crystal & symmetry & case & method & remark & result & expt. \\
\hline
Bi$_{2}$RuFeO$_{6}$ & R3 & - & PET-OMat-S (machine-learned potential) & - & lowest Γ-point phonon frequency excluding acoustic modes (imaginary reported as negative) 84.43 cm^-1 & - \\
Al$_{2}$B$_{3}$N$_{3}$P$_{2}$ & Cm & at 15 GPa & PBE & - & mean atomic volume 9.5 A^3/atom & - \\
ordered Hf$_{0.5}$Ti$_{0.5}$N & Pmmn & - & PBE & without LO-TO splitting & top zone-centre optical mode 659 cm^-1 & - \\
NiCuZn$_{2}$ & Pmmm & +2.4% biaxial strain in the (010) plane & PET-OMat-S (machine-learned potential) & - & mean atomic volume 12.6 A^3/atom & - \\
ordered YSc$_{0.5}$Al$_{0.5}$N$_{2}$ & R3m & +4.5% shear strain between [1-100] and [11-20] & r²SCAN+rVV10 & - & calculated bandgap 0.57 eV & - \\
Ti$_{2}$NbCN$_{2}$ & Amm2 & +0.5% biaxial strain in the (100) plane & PBE & - & D(E) averaged from about 0.4 eV below to about 0.4 eV above E$_{F}$ 0.388 states/eV per atom & - \\
Al$_{4}$BiAs$_{2}$Sb & R3m & - & PBEsol+D3(BJ)-ATM+SOC & - & ΔE$_{f}$ -0.09 eV per atom & - \\
ordered MgS$_{0.875}$Se$_{0.125}$ & P3m1 & -0.5% uniaxial strain along [0001] & r2SCAN & - & calculated E$_{g}$ (direct) 3.484 eV & - \\
GaP & - & - & GW (G₀W₀@PBE) & - & calculated E$_{g}$ (direct) 2.664 eV & smallest direct gap 2.76 eV (E0 transition) \\
In2Ga3P2As3 & Imm2 & at 4 GPa & LDA & - & calculated bandgap 0.53 eV & - \\
Ga$_{2}$AlSb$_{3}$ & Imm2 & - & MACE-MPA-0 (machine-learned potential) & without LO-TO splitting & top zone-centre optical mode 282 cm^-1 & - \\
ScYN$_{2}$ & P-6m2 & at 5 GPa & HSE06+D3(BJ) & - & calculated bandgap 1.48 eV & - \\
ordered Ta$_{0.25}$Nb$_{0.75}$S$_{2}$ & P2/m & -2% biaxial strain in the (001) plane & PBE+D3(BJ) & - & a 5.639 Å; unit-cell edge length b 3.259 Å; unit cell dimension c 12.10 Å; volumetric mass density 5.413 g/cc; mean NN distance 2.454 Å; distance from sulfur to the closest atom in its first coordination shell 2.450 Å & - \\
Ta$_{4}$MoS$_{10}$ & - & sheet & PBEsol & - & work function 5.91 eV & - \\
ordered Zr$_{0.75}$Ti$_{0.25}$PtSi & Pm & - & r2SCAN & - & mean atomic volume 16.0 A^3/atom & - \\
MgBeSe4 & P21/c & - & PET-OMAD-S (machine-learned potential) & - & ΔE$_{f}$ -0.58 eV per atom & - \\
TaMoIrCo5 & Amm2 & - & PBE & - & a 4.183 Å; unit-cell edge length b 5.257 Å; unit cell dimension c 9.011 Å; volumetric mass density 12.80 g/cc; mean NN distance 2.527 Å; distance from iridium to the closest atom in its first coordination shell 2.492 Å & - \\
Mg6ZnO7 & R-3m & - & PBEsol & - & a 2.985 Å; unit cell dimension c 51.11 Å; volumetric mass density 4.083 g/cc; mean NN distance 2.105 Å; distance from magnesium to the closest atom in its first coordination shell 2.092 Å; longest Mg–neighbour distance in the first coordination sphere 2.109 Å & - \\
CGeSi$_{4}$ & Imm2 & -1.5% uniaxial strain along [100] & PBEsol & - & a 3.533 Å; unit-cell edge length b 3.606 Å; unit cell dimension c 15.57 Å; volumetric mass density 3.297 g/cc; mean NN distance 2.162 Å; distance from germanium to the closest atom in its first coordination shell 2.313 Å & - \\
Y$_{2}$PbSnO$_{6}$ & R-3 & - & LAK & doubtful: it includes the strain energy of another functional's geometry & ΔE$_{f}$ -2.73 eV per atom & - \\
coccinite (HgI$_{2}$) & - & -2.4% biaxial strain in the (001) plane & PBEsol0 & - & calculated E$_{g}$ (direct) 2.655 eV & unstrained HgI2 (red tetragonal, P42/nmc): band gap 2.1 eV (300 K) \\
Mn$_{2}$BiCl & P3m1 & - & r²SCANh & - & magnetic moment 0.00 μB per atom & - \\
ordered Sb$_{2}$Se$_{1.5}$Te$_{1.5}$ & - & sheet, +3% biaxial strain in its plane & HSE06@PBE & - & ionization energy 5.48 eV & - \\
ordered Na$_{0.5}$Li$_{0.5}$Ta$_{0.5}$Nb$_{0.5}$O$_{3}$ & R3 & -0.75% biaxial strain in the (0001) plane & PET-OMat-S (machine-learned potential) & - & mean atomic volume 11.7 A^3/atom & - \\